tetragonal Ga2Ni3Mn (P4/mmm) was studied in r2SCAN, where its states at the Fermi level per eV per atom of its element (Mn 3d) equals 0.24, its states at the Fermi level per eV per atom of its element (Ni 3d) equals 0.57, its states at the Fermi level per eV per atom of its element (Ga 4s) equals 0.049 and its states at the Fermi level per eV per atom of its element (Ga 4p) equals 0.22.